Simulation summary

AsGa7P6 [R3], neutral Ga vacancy defect (site 1 of 3), vs. pure elements, 28 atoms/cell | r2SCAN+D3(BJ) (remark: doubtful: it includes the strain energy of another functional's geometry) | formation energy E_f 4.92 eV
CMo2 [Pnnm], neutral C vacancy defect, Mo-rich environment, 24 atoms per supercell | r2SCAN | formation energy E_f 0.72 eV
CoGa4RuSc3 [P3], neutral Co self-interstitial, vs. pure elements, 27 atoms/cell | HSE06 (remark: doubtful: it includes the strain energy of another functional's geometry) | formation energy E_f 2.30 eV
Pd8Zn2As [Immm], neutral Pd vacancy (next to 8 Pd and 4 Zn), 33-atom cell, from the pure elements | r2SCAN | formation energy E_f 0.72 eV
GaSb [R-3m], neutral Ga-on-Sb antisite, 28-atom cell, Ga-rich | PBEsol | formation energy E_f 0.72 eV
AgCu4Zn8 [C2/m], neutral Ag-on-Cu antisite, 26-atom cell, from the pure elements | PBEsol | formation energy E_f 0.57 eV
GeNbPt [P-6m2], neutral Pt on the Ge site, vs. pure elements, 36 atoms/cell | MS0 (remark: doubtful: it includes the strain energy of another functional's geometry) | formation energy E_f -1.12 eV
Cd2MgSeTe2 [C2], neutral Li interstitial, vs. pure elements, 24 atoms/cell | PBEsol | formation energy E_f -0.39 eV